Simulation summary

DD-r2SCAN run on monoclinic zirconium dioxide [No. 14], vacancy–germanium defect pair (VO–GeZr), lowest-energy configuration for each charge state (remark: its two charges lie on unlike sites or axes; not checked against measurements) finished: trap level Et − Ev (0/2+) = 3.55 eV, pressure coefficient of the energy separation from the VBM up to the (+2/0) level = 20 meV/GPa, pressure coefficient of the depth of the (+2/0) charge transition level below the conduction band edge = -18 meV/GPa